Calculated properties

According to PBEsol, hexagonal TiCrAs (space group P-62m) has an ω$_{ln}$ of 22.6 meV and a λ$_{ep}$⟨(ħω)²⟩ of 190 meV².

According to PBEsol, orthorhombic La$_{2}$Fe$_{3}$CoGe$_{4}$ (space group C222) has an ω$_{ln}$ of 16.5 meV and a λ$_{ep}$⟨(ħω)²⟩ of 82 meV².

According to PBEsol, tetragonal CaNiN (space group P4$_{2}$/mmc) has an ω$_{ln}$ of 31.4 meV and a λ$_{ep}$⟨(ħω)²⟩ of 151 meV².